Formula; Symmetry; System; Theory; Remark; Result
F in an interstitial site at the RuAl(110)–Ti(0001) coincidence boundary; -; one solute atom per 1.26 nm², matched at 10:18 surface cells, rotated by 5.3°, Ti strained by -2.2% and -4.2%; RPBE; "the same calculation in r2SCAN missed its lab check; an idealized interface, with no sites tried inside the Ti; a lower, rearranged form isn't counted; the conductor would break within itself first"; Δ(2γ_int) per solute atom in the Rice-Wang model, solute on the Ti fracture surface (negative = embrittling) -2.57 eV
Br loss from SiBr2* to give SiBr* and Br* on the Si-terminated (10-12) facet of NbSi2 already carrying 15.6 Si adatoms per nm²; -; 1.53 nm² cell; RPBE//rev-vdW-DF2; "the surface itself rearranges; an adsorbed state may be short-lived; the layer has a lower arrangement that the search missed; the layer is metastable"; forward barrier Ea,fwd, referenced to the adsorbed reactant 0.61 eV
RuCl2(CO)3* → RuCl2(CO)2* + CO* on RuAl(100) with Al termination and a CH3CH(CH2)CH3 precoverage of 1.9 per nm²; -; 1.07 nm² cell; harmonic transition-state theory on r²SCAN+rVV10//rev-vdW-DF2; "the same calculation in rev-vdW-DF2 missed its lab check on clean surfaces' barriers; may be too fast, as any rise to the separated fragments isn't counted"; log10 of the reactive sticking coefficient at 300 °C, neglecting site blocking by the layer 0.0
zincblende GaAs; F-43m, cubic; Be substitutional on Ga paired with the As vacancy, charge +2, C3v symmetry, local vibrational mode: the highest of 2, 2-fold degenerate; HSE06 at r²SCAN's lattice; -; harmonic vibrational frequency (64-site supercell, single k-point) 583 cm-1
layered hexagonal (held flat) AlN with Ca on 16.7% of the cation sites and Hf on 16.7% of the cation sites; -; clamped to the wurtzite phase's (0001) plane at -2% biaxial strain, one quasi-random Al32Ca8Hf8N48 cell; r²SCAN+rVV10; -; "effective coordination of Al atoms 3.4; mean Al bond length 1.823 Å; effective coordination of Ca atoms 4.2; mean Ca bond length 2.203 Å; effective coordination of Hf atoms 4.1; mean Hf bond length 2.033 Å"
reaction Al(N(CH3)2)(Cp)* → Al(N(CH3)2)* + (Cp)* on Al/Cu-terminated η2-CuAl(001) (axes b < c < a); -; -; harmonic transition-state theory on r²SCAN+rVV10//rev-vdW-DF2; the same calculation in rev-vdW-DF2 missed its lab check on barriers; "log10(k1/s⁻¹), forward step, T = 200 °C 6.7; log10(k1/s⁻¹), forward step, T = 300 °C 7.7; log10(k1/s⁻¹), forward step, T = 400 °C 8.4; log10 of the reverse reaction rate per site in s⁻¹ at unit coverages and 300 °C 6.6"
SiO2/4H-SiC (polar faces); -; "C atom (bonded to 1 N at 1.47 Å and 3 Si at 1.87 to 1.90 Å; bonded to the added N; 0.7 Å into the 4H-SiC from the interface at the C face (000-1) of 4H-SiC) at a C dangling bond (backed by three Si) with added NH2 (charge 0; 0.6 Å into the amorphous SiO2 from the interface at the C face (000-1) of 4H-SiC) in a stack"; r²SCAN ΔSCF on HSE06 geometries; "atoms' shifts narrowly missed their lab check; one small model of the interface"; C 1s XPS peak shift toward higher binding energy relative to the mean line inside defect-free 4H-SiC 0.99 eV
BAs; F-43m, cubic; O_As at the B core of the 90° Shockley partial dislocation, Burgers vector 1/6⟨112⟩, line along ⟨110⟩, glide plane (111), core structure: glide set, with the double-period reconstruction, one defect per 13.5 Å of line; r²SCAN; -; "nearest-neighbor distance of O at the dislocation core, charge state +1 1.41 Å; Löwdin atomic charge of O at the dislocation core (defect charge state +1) -0.42 e; core-centre distance of the minimum-energy site, charge +1 1.2 Å; percentage excess in Voronoi volume, in the pristine core, at its preferred site in charge state +1 5.0 %"
zincblende GaP; -; Si substitutional on Ga paired with the P vacancy, charge 0; r²SCAN; the vacancy's electrons may be shared out unevenly; "average Bader charge of 2 Ga atoms 2.6 Å from the defect center 0.56 e; Bader partial charge q on one phosphorus atom lying 2.9 Å from the defect center -0.95 e; average Bader charge of 2 P atoms 3.0 Å from the defect center -0.97 e; Bader partial charge q on one gallium atom lying 3.2 Å from the defect center 0.74 e; average Bader charge of 2 P atoms 3.7 Å from the defect center -0.78 e; average Bader charge of 5 Ga atoms 4.0 Å from the defect center 0.80 e"
MoN; Pnma, orthorhombic; C interstitial, another low site, C takes a site of N and pushes that atom out, C next to 1 N, host N displaced off the lattice sites, 0.52 Å from the nearest ideal N site; r²SCAN; -; shortest carbon-nitrogen distance 1.32 Å
rocksalt MgO; -; Cu interstitial, charge +2, 1 unpaired electron, no free-carrier scattering, 1e20 defects/cm³; PBEsol (partly with r²SCAN force constants) + T-matrix and Boltzmann transport; "the same calculation in r2SCAN missed its lab check on dopants that give free carriers; the defect's scattering is probably a little low; leaves out scattering by the defect's spin or reorientation; rough, as an atom is too loosely held to be harmonic; sensitive to a small gap between the defect's levels"; "average defect scattering rate of 2 THz phonons from the force-constant difference alone 210 ns⁻¹; average defect scattering rate of 3 THz phonons from the force-constant difference alone 540 ns⁻¹; average defect scattering rate of 4 THz phonons from the force-constant difference alone 310 ns⁻¹; average defect scattering rate of 6 THz phonons from the force-constant difference alone 260 ns⁻¹; average defect scattering rate of 8 THz phonons from the force-constant difference alone 210 ns⁻¹; average defect scattering rate of 12 THz phonons from the force-constant difference alone 290 ns⁻¹"
Cl* on Ti(0001); -; 1.9 Cl atoms/nm², most stable site; rev-vdW-DF2; magnetic, but relaxed without spin; "height of the chlorine atom over the uppermost atoms of the pristine surface 1.81 Å; distance from the chlorine atom to its nearest titanium neighbor 2.50 Å; Bader net atomic charge Q(Cl) -0.75 e"
third transition state in the aqueous cleavage of the Si-Si bond of Si(OH)F-Si on an edge of a ten-atom cage cut from silicon and capped with H, as on a (100) face (a cluster model of silicon) by OH⁻ with N(CH3)4⁺; -; "3 further explicit waters, etchant at 1 mol/L, its parts already together, associative path; at this point: H transfer"; ωB97M-V/SMD//B3LYP-D4; -; "IAO charge on the central Si atom 1.57 e; intrinsic atomic orbital (IAO) charge of the departing silicon -0.21 e"
COOH adsorbed on Al-terminated D023-ZrAl3(110); -; -; RPBE//rev-vdW-DF2; the same calculation in rev-vdW-DF2 missed its lab check; ΔEf (vs. H2O(g), CH4(g), H2(g)) 1.47 eV
perovskite BaZrO3:Sn (6 Sn_Zr per 8 f.u.); -; one quasi-random cell, stress-free, space group P4/mmm; DD-PBE0 on r²SCAN+rVV10 geometries; not checked against measurements; calculated VBM–CBM gap 4.10 eV
As at the Mo(001)/TiN(001) coincidence interface; -; one solute atom per 0.79 nm², matched at 8:9 surface cells, rotated by 45°, TiN strained by -0.7% and -0.7%; r²SCAN; "not checked against measurements; an idealized interface, with no sites tried inside the TiN"; free-surface segregation energy in molybdenum, solute on the Mo fracture surface, referenced to a bulk substitutional site (negative if bound) -3.64 eV
the gas-phase dissociative ionization e⁻ + AsMe2(NEt2) → AsMe2⁺ + NEt2 + 2 e⁻; -; -; CCSD(T)//ωB97X-D3(BJ); not checked against measurements; thermodynamic threshold energy at 0 K 10.32 eV
Mo(110) bearing 3.6 terrace Cl per nm²; -; etch step *MoCl + *Cl → MoCl2(g) (the Mo is an adatom, and takes Cl from the terrace), 1.12 nm² cell; r²SCAN+rVV10; -; "QTAIM charge of the reacting Mo atom in the transition state 0.32 e; QTAIM charge of the reacting Cl atom in the transition state -0.66 e"
theta-Al2O3; -; Cr_i diffusion, path: the lowest for long-range travel along one line, charge 0; r²SCAN; "a rival form or path lies close; not checked against measurements"; activation volume for migration (positive when the barrier increases with pressure) -0.2 Å³
GaAl3P4; P-43m; Cr on Al's site, an ordered alloy, in the growth that favours it most, with chemical potentials relative to the elements of -1.01 eV for Cr and -1.35 eV for Al; r²SCAN with HSE06 band edges; not checked against measurements; "formation energy in the +1 charge state with the Fermi level at the valence band maximum 0.86 eV; formation energy in the 0 charge state with the Fermi level at the valence band maximum 1.63 eV; formation energy in the -1 charge state with the Fermi level at the valence band maximum 3.19 eV; formation energy in the -2 charge state with the Fermi level at the valence band maximum 5.47 eV; E_form (EF at midgap) 1.63 eV"
alpha-GaN; -; B substitutional on Ga paired with the N self-interstitial, charge -1, Cs symmetry, atom: the defect's N, with 1 B, 1 N and 1 Ga as neighbours; r²SCAN; -; "on-site force constant along the stiffest axis (all other atoms fixed) 51.6 eV/Å²; on-site force constant along the intermediate principal axis (all other atoms fixed) 27.0 eV/Å²; smallest eigenvalue of the on-site force-constant matrix with all other atoms held fixed 3.65 eV/Å²"
wurtzite ZnO with Hf on 2.08% of the cation sites and compensating vacancies on 2.08% of the cation sites; -; stress-free, one quasi-random Zn46HfO48 cell, uniform polarization reversal through the layered hexagonal structure; r²SCAN; not checked against measurements; "polarization reversal barrier 86.6 meV per formula unit; ΔE(reversed − initial), same dopant site occupancy 0.0 meV per formula unit; Ps along c (ΔP/2) 79.8 μC/cm²"
amorphous In-Zn-O with In:Zn = 5:1; -; O atom (neighbours In at 1.99 Å (which has 5 O), In at 2.07 Å (5 O), In at 2.11 Å (5 O)), defect-free, quenched sample 2, 1 eV broadening, energy scale calibrated to ZnO's measured peak; LAK with a full core hole on r²SCAN geometries; "not checked against measurements; a learned potential made the glass"; "X-ray absorption cross-section σ at O K-edge peak 1 of 4 0.84 Mb; O K-edge XANES peak height (absolute cross section, 2nd of 4 peaks) 0.64 Mb; maximum cross-section of the 3rd of 4 peaks in the O K-edge absorption spectrum 0.58 Mb; oxygen K-edge X-ray absorption cross section at peak 4 of 4 0.41 Mb"
substrate-free 1L-MoSi2N4 with one adsorbed N atom; -; -; dielectric-dependent range-separated hybrid r²SCAN; -; "stable charge state, max. 1 e; minimum stable charge state -1 e"